Computed values

When Sc<sub>4</sub>CSe<sub>3</sub> (space group No. 139) is calculated with r2SCAN meta-GGA, the interband contribution to ε<sub>2</sub> at 0.5 eV is 7.1, the interband contribution to ε<sub>2</sub> at 0.75 eV is 9.1, the interband contribution to ε<sub>2</sub> at 1 eV is 9.4, the interband contribution to ε<sub>2</sub> at 1.25 eV is 3.4, the interband contribution to ε<sub>2</sub> at 1.5 eV is 2.2 and the interband contribution to ε<sub>2</sub> at 2 eV is 3.6.